Calculated properties

DFT (r2SCAN) predicts that the (101) facet of Ca$_3$Ga$_2$O$_6$ [#139] has a valence band maximum below the vacuum level of 5.38 eV.
r2SCAN+rVV10 predicts that rubidium hexachlorotechnetate [#225] has a compression modulus of 19 GPa.
r2SCAN+rVV10 gives Be2Si2AsP3 [C2] a theoretical bandgap energy of 1.23 eV.
DFT (r2SCAN) predicts that fluorite-type AuGa$_2$ has a formation energy from the elements of -0.22 eV atom⁻¹.
DFT (r2SCAN) gives beta-trilithium tantalate a shear modulus of elasticity of 65 GPa and a tensile modulus of 161 GPa.
DFT (r2SCAN) gives YSc$_3$O [#14] a formation energy from the elements of -1.21 eV atom⁻¹.
evGW0 from r2SCAN predicts that Li$_2$SrSnSe$_4$ [#121] has a lowest direct quasiparticle bandgap at the evGW₀ level of 3.48 eV.
r2SCAN+rVV10 predicts that In3GaSb4 [I-42m] has a compression modulus of 48 GPa.